{"compound": "SiO2/Si(001) interface", "system": "Si dangling bond (backed by three Si, a centre of the Pb family) near the interface, 0.9 Å into the Si from interface 1, total charge 0, reaction: Si-H + H′2 → Si-H′ + HH′", "method": "r2SCAN+rVV10", "remark": "one path at one site in one model; the same calculation in HSE06 missed its lab check", "energy of the initial state relative to the neutral passivated site alone and H2 in the gas [eV]": 0.00, "energy of the transition state relative to the neutral passivated site alone and H2 in the gas [eV]": 2.64, "energy of the final state relative to the neutral passivated site alone and H2 in the gas [eV]": 0.15}
{"compound": "rock-salt-structured BaO with Ba-site Ca substitution (4 in 16 f.u.)", "system": "one quasi-random cell, stress-free, space group P1, pseudocubic axes a ≤ b ≤ c", "method": "PBEsol on r2SCAN+rVV10 geometries", "remark": "not checked against measurements", "mean Born effective charge of Ba along a [e]": 2.75, "mean Born effective charge of Ba along b [e]": 2.74, "mean Born effective charge of Ba along c [e]": 2.77, "mean Born effective charge of Ca along a [e]": 2.39, "mean Born effective charge of Ca along b [e]": 2.33, "mean Born effective charge of Ca along c [e]": 2.28}
{"compound": "Mo diffusion along the coincidence interface of Ru(0001) with Ti-terminated TiN(111)", "system": "matched at 16:13 surface cells, rotated by 13.9°, TiN strained by 0.3% and 0.3%", "method": "RPBE", "remark": "the same calculation in r2SCAN missed its lab check; an idealized interface", "segregation energy from its most stable site in bulk Ru (negative if bound) [eV]": -0.09}
{"compound": "gaseous Rh((CH3)3CNH)(cod)", "system": "cod: 1,5-cyclooctadiene", "method": "ωB97X-D3(BJ)", "dipole moment [D]": 1.28}